DFT results

C12H18N2O2 (C2/c); r2SCAN+rVV10; N NQCC (absolute value): 4.58 MHz; highest nuclear quadrupole resonance frequency of nitrogen: 3.47 MHz